DFT results

Compound & Space group & Method & Volume [Å³ per atom] \\
\hline
triclinic Li$_4$CrW$_2$SbO$_{12}$ & #1 & r2SCAN+U & 10 \\
monoclinic YAg$_3$In$_2$ & #12 & r2SCAN & 21 \\